DFT results

According to MACE-MPA-0 (machine-learned potential), a tetragonal YPdAs2(100) slab [P4/nmm, tetragonal] (12.0 Å thin film) (remark: doubtful: the cells may differ in a second way, such as a distortion that only some of them made, so their differences needn't come from the stated change) has a specific surface energy of 0.97 J/m^2. According to DFT (PBEsol), the (010) surface of Y4AlCl5 [C2/m] (3.7 Å film) has a specific surface energy of 0.58 J/m^2.